PBE0-D3(BJ)//ωB97X-D3(BJ) predicts that the gas-phase channel e⁻ + MoO2Cl2·C4H8O → MoO2Cl·C4H8O + Cl⁺ + 2 e⁻ (thf: tetrahydrofuran) (remark: not checked against measurements) has a thermochemical threshold energy at 0 K of 16.34 eV.
B2GP-PLYP-D3(BJ)//ωB97X-D3(BJ) gives the gas-phase ion-pair formation e⁻ + TiCl4(py) → TiCl4⁻ + pyridine⁺ + e⁻ (py: pyridine) (remark: not checked against measurements) a thermochemical threshold energy at 0 K of 7.22 eV.
B2GP-PLYP-D3(BJ)//ωB97X-D3(BJ) predicts that the gas-phase dissociative electron attachment e⁻ + Hf(OMe)4(py) → Hf(OMe)3(py)⁻ (rearranged) + OCH3 (py: pyridine) (remark: not checked against measurements) has a thermochemical threshold energy at 0 K of 3.62 eV.
r2SCAN-D4//ωB97X-D3(BJ) gives the gas-phase dissociative ionization e⁻ + PdMe2(PMe3) → PdMe(PMe3) + CH3⁺ + 2 e⁻ (remark: not checked against measurements) a thermochemical threshold energy at 0 K of 12.13 eV.
B2GP-PLYP-D3(BJ)//ωB97X-D3(BJ) gives the NiPr2⁺ (rearranged structure) + SeH⁻ ion-pair channel of electron collisions with SeH(NiPr2) in the gas phase (remark: not checked against measurements) a thermochemical threshold energy at 0 K of 4.45 eV.
ωB97M-V//ωB97X-D3(BJ) gives the gas-phase DEA channel SbCl2(NiPr2) + e⁻ → SbCl2⁻ + NiPr2 (remark: not checked against measurements; a ground state's spin is unsure) a thermochemical threshold energy at 0 K of 0.51 eV.
B2GP-PLYP-D3(BJ)//ωB97X-D3(BJ) gives the gas-phase dissociative ionization e⁻ + SbCl3(NHMe2) → SbCl3 + HNMe2⁺ + 2 e⁻ (remark: not checked against measurements) a thermochemical threshold energy at 0 K of 8.82 eV.
B2GP-PLYP-D3(BJ)//ωB97X-D3(BJ) predicts that the gas-phase dissociative ionization of NbF5(py) forming the NbF5⁺ ion and neutral pyridine plus 2 e⁻ (py: pyridine) (remark: not checked against measurements) has a thermochemical threshold energy at 0 K of 14.62 eV.
ωB97M-V//ωB97X-D3(BJ) predicts that the gas-phase dissociative ionization e⁻ + YCl2(NiPr2) → YCl(NiPr2) + Cl⁺ + 2 e⁻ (remark: not checked against measurements) has a thermochemical threshold energy at 0 K of 18.53 eV.
CCSD(T)//ωB97X-D3(BJ) gives the gas-phase ion-pair formation e⁻ + SiCl4(NHMe2) → SiCl4⁻ + HNMe2⁺ + e⁻ (remark: not checked against measurements) a thermochemical threshold energy at 0 K of 7.92 eV.
CCSD(T)//ωB97X-D3(BJ) gives the gas-phase dissociative ionization e⁻ + GaH(NMe2) → GaH + NMe2⁺ (rearranged) + 2 e⁻ (remark: not checked against measurements) a thermochemical threshold energy at 0 K of 7.42 eV.
ωB97M-V//ωB97X-D3(BJ) predicts that the gas-phase ion-pair formation e⁻ + NbCl5(NCMe) → NbCl4(NCMe)⁺ + Cl⁻ + e⁻ (NCMe: acetonitrile) (remark: not checked against measurements) has a thermochemical threshold energy at 0 K of 6.33 eV.